DFT results

[PET-MAD-S 1.6 (machine-learned potential)] orthorhombic AlMo2Ti (No. 40): modulus of rigidity (Hill average) = 96.37 GPa, Young's modulus E in the Hill approximation = 244.6 GPa, Hill-averaged Poisson ratio = 0.269, longitudinal wave velocity of the polycrystalline aggregate = 6.517 km/s, aggregate shear-wave velocity V_S = 3.664 km/s, Debye temperature Θ_D from the average sound velocity = 487.6 K
[SevenNet-l3i5 (machine-learned potential)] tetragonal Al4Mn4Si3Ge (No. 107): modulus of rigidity (Hill average) = 29.12 GPa, Young's modulus E in the Hill approximation = 81.70 GPa, highest Γ-point phonon frequency of the simulation cell = 384.0 1/cm, ΔE_mix vs. P4/nmm MnAlGe and P4/nmm MnAlSi = 4.551 meV per atom, Hill-averaged Poisson ratio = 0.403, longitudinal wave velocity of the polycrystalline aggregate = 6.173 km/s
[PET-MAD-S 1.6+D3(BJ) (machine-learned potential)] Mg2PbGeP2As2 (C2): modulus of rigidity (Hill average) = 24.45 GPa, Young's modulus E in the Hill approximation = 64.15 GPa, highest Γ-point phonon frequency of the simulation cell = 361.6 1/cm, ΔE_mix vs. I212121 MgGePAs and I212121 MgPbPAs = 6.706 meV per atom, Hill-averaged Poisson ratio = 0.312, longitudinal wave velocity of the polycrystalline aggregate = 4.483 km/s
[PBEsol] orthorhombic AlZnLu (No. 74): modulus of rigidity (Hill average) = 57.02 GPa, Young's modulus E in the Hill approximation = 140.1 GPa, isotropically averaged Drude plasma energy = 5.069 eV, orientationally averaged ρλ figure of merit = 11.39 10⁻¹⁶ Ω m², Hill-averaged Poisson ratio = 0.229, longitudinal wave velocity of the polycrystalline aggregate = 4.449 km/s
[PBEsol] KBaBi (F-43m): modulus of rigidity (Hill average) = 8.92 GPa, Young's modulus E in the Hill approximation = 23.13 GPa, elastic constant C11 = 33.38 GPa, elastic constant C12 = 11.64 GPa, elastic constant C44 = 7.82 GPa, highest Γ-point phonon frequency of the simulation cell = 109.8 1/cm
[PET-OMAD-S (machine-learned potential)] tetragonal MoBaO4 (No. 141): modulus of rigidity (Hill average) = 12.92 GPa, Young's modulus E in the Hill approximation = 35.89 GPa, structural energy difference relative to the I41/a form = 22.66 meV per atom, Hill-averaged Poisson ratio = 0.389, longitudinal wave velocity of the polycrystalline aggregate = 4.044 km/s, aggregate shear-wave velocity V_S = 1.722 km/s
[Stillinger-Weber (force field)] rhombohedral Zn3Hg2S3Te2 (No. 160): modulus of rigidity (Hill average) = 26.93 GPa, Young's modulus E in the Hill approximation = 72.94 GPa, elastic constant C11 = 132.1 GPa, elastic constant C12 = 71.95 GPa, elastic constant C13 = 58.97 GPa, elastic constant C33 = 112.5 GPa
[PET-OMat-S+D3(BJ) (machine-learned potential)] In3Ga2Al2As7 (R3m): modulus of rigidity (Hill average) = 29.88 GPa, Young's modulus E in the Hill approximation = 77.15 GPa, elastic constant C11 = 106.3 GPa, elastic constant C12 = 41.29 GPa, elastic constant C13 = 34.45 GPa, elastic constant C33 = 120.9 GPa
[PET-OMat-S (machine-learned potential)] orthorhombic Zn2CdMg2Se5 (No. 44): modulus of rigidity (Hill average) = 19.49 GPa, Young's modulus E in the Hill approximation = 51.56 GPa, Hill-averaged Poisson ratio = 0.323, longitudinal wave velocity of the polycrystalline aggregate = 4.133 km/s, aggregate shear-wave velocity V_S = 2.114 km/s, Debye temperature Θ_D from the average sound velocity = 237.6 K
[BEEF-vdW] Ta6NiPt (Pm-3): modulus of rigidity (Hill average) = 99.21 GPa, Young's modulus E in the Hill approximation = 257.6 GPa, highest Γ-point phonon frequency of the simulation cell = 262.1 1/cm, ΔE_mix vs. Pm-3n Ta3Pt and Pm-3n Ta3Ni = -3.228 meV per atom, Hill-averaged Poisson ratio = 0.298, longitudinal wave velocity of the polycrystalline aggregate = 4.609 km/s
[EAM (force field)] orthorhombic Mo4TaTi (No. 65): modulus of rigidity (Hill average) = 98.81 GPa, Young's modulus E in the Hill approximation = 258.0 GPa, Hill-averaged Poisson ratio = 0.306, longitudinal wave velocity of the polycrystalline aggregate = 5.804 km/s, aggregate shear-wave velocity V_S = 3.070 km/s, Debye temperature Θ_D from the average sound velocity = 404.0 K
[PBEsol] tetragonal In4PAs2Sb (No. 115): modulus of rigidity (Hill average) = 25.11 GPa, Young's modulus E in the Hill approximation = 65.26 GPa, elastic constant C11 = 92.51 GPa, elastic constant C12 = 27.69 GPa, elastic constant C13 = 42.94 GPa, elastic constant C33 = 75.89 GPa